First-principles data

Q: What does HSE06 give for interstitial Ni in AlSb in F-43m?
A: The nearest-neighbour Ni–Sb distance, charge state +1 is 2.59 Å and the nearest-neighbour Ni–Al distance, charge state -2 is 2.29 Å.